Task: estimate the DFT-r2SCAN result for In3AlP2Sb2 [P3m1].
Answer: average volume per atom 28.8 Å3/atom

Q: What does SevenNet-0 (machine-learned potential) give for As3 Sb1 Si2 Zn2 [C2, No. 5]?
A: The average volume per atom is 23.6 Å3/atom.

Task: estimate the DFT-PBEsol result for Zr3Au2In [P4/mmm] (+1% uniaxial strain along [001]).
Answer: D(E) averaged from about 0.2 eV below to about 0.2 eV above E_F 0.854 states/eV per atom and longitudinal stress in uniaxial tension (+) or compression (−) 0.616 GPa

Q: What does PET-OMat-S (machine-learned potential) give for Pd4 Sc3 Zn2 [C2/m, No. 12]?
A: The enthalpy of formation is -0.76 eV atom⁻¹.

Task: estimate the AM05 result for Au1 Pt5 [C2/m, No. 12] (at 16 GPa).
Answer: D(E) averaged from about 0.2 eV below to about 0.2 eV above E_F 1.425 states/eV per atom

Q: What does DFT-r2SCAN give for Sb2 Sc3 Te1 [P-3m1, No. 164]?
A: The D(E) averaged from about 0.2 eV below to about 0.2 eV above E_F is 0.373 states/eV per atom, the modulus of rigidity (Hill average) is 41.74 GPa, the E_Hill is 103.9 GPa, the elastic tensor component C11 is 120.5 GPa, the elastic tensor component C12 is 36.13 GPa and the elastic tensor component C13 is 47.15 GPa.

Q: What does TPSS give for Ca1 Cu2 S1 Se3 Si1 [Cm, No. 8]?
A: The computed energy band gap is 1.31 eV.

Q: What does MACE-MPA-0 (machine-learned potential) give for Cu1 O7 Y4 [C2/m, No. 12]?
A: The compression modulus is 137 GPa.

Q: What does MACE-MPA-0 (machine-learned potential) give for Hg2 Se4 Te1 Zn3 [Imm2, No. 44]?
A: The compression modulus is 47 GPa.

Q: What does DFT-r2SCAN give for Al1 H6 Sm1 [R-3m, No. 166]?
A: The largest on-site spin moment is 4.975 μ_B.

Task: estimate the r2SCAN+rVV10 result for Co2 Nb1 Ru2 Ta1 [Imm2, No. 44].
Answer: D(E) averaged from about 0.2 eV below to about 0.2 eV above E_F 1.286 states/eV per atom

Q: What does DFT-HSE06 give for O4 S3 Y4 [Amm2, No. 38] (at 3 GPa)?
A: The unit-cell edge length a is 8.064 Å, the lattice constant b is 3.736 Å, the lattice parameter c is 11.91 Å, the calculated density is 4.773 g/cm³, the avg. NN distance r_NN is 2.248 Å and the minimum first-shell coordination distance d_min of Y is 2.173 Å.